Simulation summary

We ran r2SCAN meta-GGA on a neutral P-on-Cu antisite (4-fold site) in Zr2Cu2P3 in P-1 (28-atom cell, from the pure elements) and found that its formation energy E$_f$ is 2.22 eV.
We ran BLYP on a neutral Ge vacancy defect in Y$_4$GeSnSe$_2$ in I-4m2 (pure-element reservoirs, 32-atom supercell) (remark: doubtful: it includes the strain energy of another functional's geometry) and found that its formation energy E$_f$ is 2.60 eV.
When neutral Pt on the Ir site (site 3 of 3) in Mo$_2$Ir$_5$Pt in Amm2 (pure-element reservoirs, 32-atom supercell) is calculated with DFT (PBEsol), the formation energy E$_f$ is 0.21 eV.
We ran HSE06 hybrid DFT on a neutral O vacancy defect (next to 1 Ge and 1 Si) in GeSiO$_4$ in P222$_1$ (pure-element reservoirs, 24-atom supercell) and found that its formation energy E$_f$ is 4.12 eV.
When a neutral Fr vacancy defect in Fr$_2$NaAsBr$_6$ in Fm-3m (pure-element reservoirs, 40-atom supercell) is calculated with DFT-LDA (remark: doubtful: it includes the strain energy of another functional's geometry), the formation energy E$_f$ is 4.96 eV.
When neutral Cu on the Cd site in YbCu$_4$Cd in F-43m (pure-element reservoirs, 24-atom supercell) is calculated with rMS-RPBEl (remark: doubtful: it includes the strain energy of another functional's geometry), the formation energy E$_f$ is 0.59 eV.
We ran SevenNet-0+D3(BJ) (machine-learned potential) on a neutral P vacancy defect (next to 3 Ga and 1 In) in In$_2$Ga$_3$P$_2$Sb$_3$ in Cm (pure-element reservoirs, 30-atom supercell) and found that its formation energy E$_f$ is 1.16 eV.
We ran DFT-LDA on neutral Ir on the Ca site in Ca$_2$Ir$_3$ZnGa$_4$ in P-4m2 (pure-element reservoirs, 30-atom supercell) (remark: doubtful: it includes the strain energy of another functional's geometry) and found that its formation energy E$_f$ is 4.05 eV.
We ran DFT (PBEsol) on neutral N in an interstitial position in Zr$_3$Pt$_2$PdZn$_3$ in P31m (pure-element reservoirs, 27-atom supercell) and found that its formation energy E$_f$ is -0.65 eV.
When a neutral In vacancy defect (site 1 of 2) in CdIn$_2$GeO$_6$ in R3 (pure-element reservoirs, 40-atom supercell) is calculated with DFT (PBEsol), the formation energy E$_f$ is 8.15 eV.
We ran MACE-MPA-0 (machine-learned potential) on a neutral Zr self-interstitial in Zr$_2$N$_2$O in I4/mmm (pure-element reservoirs, 25-atom supercell) and found that its formation energy E$_f$ is 0.37 eV.
We ran HSE06 hybrid DFT on a neutral Sb self-interstitial in In$_4$Al$_2$P$_5$Sb in P1 (pure-element reservoirs, 48-atom supercell) (remark: doubtful: it includes the strain energy of another functional's geometry) and found that its formation energy E$_f$ is 4.31 eV.
When a neutral Ge vacancy defect in Hf$_2$GeSb in P6$_3$/mmc (pure-element reservoirs, 32-atom supercell) is calculated with optB88-vdW (remark: doubtful: it includes the strain energy of another functional's geometry), the formation energy E$_f$ is 3.33 eV.
We ran DFT-LDA on neutral H in an interstitial position in GeSi$_4$C$_2$ in Cm (pure-element reservoirs, 42-atom supercell) (remark: doubtful: it includes the strain energy of another functional's geometry) and found that its formation energy E$_f$ is 0.21 eV.
We ran r2SCAN+D3(BJ) on a neutral Pd vacancy defect (next to 11 Pd and 1 Si) in Pd$_5$Si in Cmcm (Si-rich case, periodic cell with 36 atoms) and found that its formation energy E$_f$ is 0.63 eV.
We ran MACE-MPA-0 (machine-learned potential) on a neutral W vacancy defect (site 5 of 5) in W$_5$MoN$_6$ in P3m1 (pure-element reservoirs, 48-atom supercell) and found that its formation energy E$_f$ is 1.31 eV.